Simulation summary

formula; symmetry; system; observed; functional; remark; result
SiSn; R3m; -3% biaxial strain in the (0001) plane, other dimensions held; -; SCAN; -; theoretical band gap 0.6 eV
ReSTe; P6̄m2, No. 187; -; -; rev-vdW-DF2; -; "cell length a 3.349 angstrom; c 13.02 angstrom; crystallographic density Dx 9.084 g/cm3; ⟨dNN⟩ 2.565 angstrom"
Sb₂Br₂ClI₃; -; atomically thin sheet; -; MS2; doubtful; ionization potential 6.6 eV
sinoite (Si₂N₂O); -; +2% [010] uniaxial strain; -; SevenNet-0 (machine-learned potential); -; "elastic strain energy 3.298 meV per atom; uniaxial stress σ (positive in tension) 4.348 GPa"
zirconium tantalum niobium nitride (ZrTaNbN₃); Amm2, No. 38; -; -; DFT (PBEsol); -; "cell length a 5.518 angstrom; lattice constant b 3.012 angstrom; c 15.66 angstrom; crystallographic density Dx 10.39 g/cm3; ⟨dNN⟩ 2.189 angstrom; minimum first-shell distance around Zr 2.240 angstrom"
CdI2-type PtSe₂; -; -; -; PBE+D3(BJ); -; "D(E) averaged from about 0.2 eV below to about 0.2 eV above EF 0.245 states/eV per atom; mean magnitude of the group velocity on the Fermi surface 4.600 10⁵ m/s; Voigt–Reuss–Hill shear modulus 43.77 GPa; E_VRH 108.8 GPa; elastic stiffness constant C11 192.5 GPa; elastic stiffness constant C12 61.77 GPa"
hafnium molybdenum sulfide (HfMoS₄); Cm, No. 8; -; -; r²SCAN+D3(BJ); -; "crystallographic density Dx 5.709 g/cm3; ⟨dNN⟩ 2.444 angstrom; cell length a 12.23 angstrom; lattice constant b 3.313 angstrom; c 5.865 angstrom; conventional-cell β 99.79 deg"
yttrium cobalt silicide (Y₂Co₃Si₅); C2/c, No. 15; -; -; DFT (PBE); -; highest spin magnetic moment among all atomic sites 0.320 Bohr magnetons
B₂NP; P3m1, No. 156; -1% [11̄00] uniaxial strain; -; DFT (LDA); -; mean atomic volume 9 Å3/atom
lanthanum indium lead silicide (La₂InPbSi₂); Imm2, No. 44; -; -; DFT (PBEsol); -; "crystallographic density Dx 6.984 g/cm3; ⟨dNN⟩ 2.820 angstrom; cell length a 4.248 angstrom; lattice constant b 4.314 angstrom; c 17.02 angstrom; mean bond length between the In site and its 3 nearest neighbours 2.578 angstrom"
Ga₂ScBP₄; Pm, No. 6; pressure: 4 GPa; -; DFT (LDA); -; harmonic mean of the directional hole effective masses 0.627 m_e
hexagonal InN; -; (101̄0) biaxial strain, ε = -4.5%; unstrained InN (P63mc): band gap = 0.7 eV (approximate); hybrid DFT (HSE06); -; theoretical band gap 0.7 eV